First-principles data

Co2AlGe2 in No. 164, (0001) slab, 9.4 Å slab
functional: v2-sregTM
D(E) averaged from about 0.2 eV below to about 0.2 eV above EF: 0.403 states/eV per atom

dialuminum tritelluride in No. 109, neutral vacant Te site (3-fold site), in the tellurium-rich limit, using a cell of 40 atoms
functional: DFT (PBEsol)
E_f: 2.30 eV